DFT results

crystal  symmetry  case  method  remark  result  measured
Na2AgAl3O6  C2/m  C2/m order with 56% unlike pairs  GGA-PBE  doubtful: it includes the strain energy of another functional's geometry  ΔE relative to the C2/m ordered structure (67% unlike pairs) -3.482 meV atom⁻¹  -
As1 B4 Ga2 N5  Cm, monoclinic  -  GGA-PBE  doubtful: it includes the strain energy of another functional's geometry  formation energy from the elements -0.57 eV atom⁻¹  -
Sn1 Te2  I$\bar{4}$2d, tetragonal  -  r2SCAN meta-GGA  doubtful: it includes the strain energy of another functional's geometry  formation energy from the elements -0.13 eV atom⁻¹  -
Hf1 O8 Si3  C2/m, monoclinic  fixed GeSi$_3$O$_8$ cell  r2SCAN meta-GGA  -  calculated band gap 4.29 eV  -
Cd1 Mn1 Te2  Cm, monoclinic  (001)-plane biaxial strain: -0.75%  PBEsol0  -  maximum local spin moment 4.417 Bohr magnetons  -
Ge1 Mg3 O4  Cm, monoclinic  -  rev-vdW-DF2  -  atomic volume 10.9 Å³ per atom  -
Ni5 Pd2 Pt1 Si8  Pm, monoclinic  -  GGA-PBEsol  -  atomic volume 12.9 Å³ per atom  -
In2Ga3P5  R3m  -  PET-OMAD-S (machine-learned potential)  -  lowest optical phonon frequency at Γ (imaginary shown as negative) 41.98 cm⁻¹  -
Hg-1223 (HgBa$_2$Ca$_2$Cu$_3$O$_8$)  -  (001)-plane biaxial strain: +0.5%  GGA-PBE  -  atomic volume 15.6 Å³ per atom  -
Al4 C4 Lu1 Y1  P4/m, tetragonal  -  PET-MAD-S 1.6 (machine-learned potential)  -  atomic volume 15.1 Å³ per atom  -
Cu4 Ga1 O8 Ta1  I$\bar{4}$m2, tetragonal  -  PET-OMat-S (machine-learned potential)  -  lowest optical phonon frequency at Γ (imaginary shown as negative) 84.63 cm⁻¹  -
tetragonal PbTiO$_3$  P4mm, tetragonal  +2.4% axial strain along [100] at fixed cross-section  GGA-PBE  -  average nearest-neighbour interatomic distance 1.997 Å; minimum distance from O to its nearest neighbors 1.739 Å; maximum first-shell O–neighbour separation r$_{max}$ 2.030 Å  -
Fe1 Ni1  Pm$\bar{3}$m, cubic  -  GGA-PBE  -  a 2.858 Å; crystallographic density D$_x$ 8.149 g/cc; average nearest-neighbour interatomic distance 2.475 Å; minimum distance from Ni to its nearest neighbors 2.475 Å; maximum first-shell Ni–neighbour separation r$_{max}$ 2.475 Å  Fe1 Ni1 (tetrataenite, P4/mmm): density 8.28 g/cm³
Zn2SSe  P3m1  -  rVV10  -  atomic volume 21.8 Å³ per atom  -
Ge1 Tl3  P6$_3$/mmc, hexagonal  fixed Tl$_3$Pb cell  GGA-PBE  doubtful  density of states within about 0.2 eV of the Fermi energy 0.610 states/eV per atom  -
Co2 Ni1 Pt1  Cmmm, orthorhombic  -  GGA-PBE  -  atomic volume 12.3 Å³ per atom  -